Computed values

amorphous HfO₂ with a surface F density of 6.7 nm⁻², reaction MoCl5 → MoCl4* + Cl* at a full inhibitor layer of butanethiol (bound by BuSH + F* → C4H9S* + HF; 4.2 per nm²), less one molecule per cell,, lateral cell area: 1.19 nm² by r2SCAN+rVV10 (remark: not checked against measurements; in the adsorbed product the ligand only bridges to the surface; one patch of a glass that a learned potential made; the slab has a lower form) => reaction energy from the separated reactants to the adsorbed products -0.38 eV